Computed values

With r2SCAN, we obtain for the (211) surface of MgPdAs (I4/mmm) a surface formation energy of 0.40 J m⁻².
With r2SCAN, we obtain for a (202̄1) slab of hexagonal MgTa₃N₄ (P6₃/mmc) a surface formation energy of 2.53 J m⁻².
Calculations on a (101) slab of orthorhombic Sr₂Fe₂O₅ (Ima2) with r2SCAN (remark: may be polar) yield a surface formation energy of 1.22 J m⁻².
With r2SCAN, we obtain for a (211) slab of cubic LiCa₃O (Pm3̄m) a surface formation energy of 0.58 J m⁻².
Calculations on a (201) slab of orthorhombic Mn₂GeTe₄ (Pnma) with r2SCAN yield a surface formation energy of 0.36 J m⁻².
With r²SCAN+rVV10, we obtain for a (210) slab of cubic Ca₃PbTe₄ (Pm3̄m) a surface formation energy of 0.60 J m⁻².
Calculations on a (110) slab of tetragonal Tl₂GaAlTe₄ (I4̄2m) with r2SCAN (remark: may be polar) yield a surface formation energy of 0.43 J m⁻².
With r²SCAN+rVV10, we obtain for a (102) slab of monoclinic Na₂SnGeI₃Br₃ (P2₁/m) a surface formation energy of 0.17 J m⁻².
With r²SCAN+rVV10, we obtain for a (011̄2) slab of trigonal GaSi₃Se (P3̄m1) (remark: may be polar) a surface formation energy of 1.27 J m⁻².
With r2SCAN, we obtain for a (010) slab of orthorhombic LiGa₂ (Cmmm) a surface formation energy of 0.59 J m⁻².
With r2SCAN, we obtain for a (001) slab of monoclinic Lu₃O₄F (C2/m) a surface formation energy of 0.37 J m⁻².
Calculations on a (010) slab of orthorhombic SrLaRu₂O₆ (Pmn2₁) with r2SCAN yield a surface formation energy of 1.21 J m⁻².
With r2SCAN, we obtain for a (0001) slab of hexagonal CaHf₃B₈ (P6/mmm) a surface formation energy of 1.75 J m⁻².
Calculations on a (112) slab of tetragonal Be₂GeSiN₄ (I4̄) with r²SCAN+rVV10 (remark: may be polar) yield a surface formation energy of 3.36 J m⁻².
Calculations on a (103̄) slab of monoclinic Li₃Ni₇TiO₁₁ (Cm) with r2SCAN yield a surface formation energy of 0.97 J m⁻².
With r2SCAN, we obtain for a (010) slab of orthorhombic Cs₂LiBiO₃ (Pnma) a surface formation energy of 0.23 J m⁻².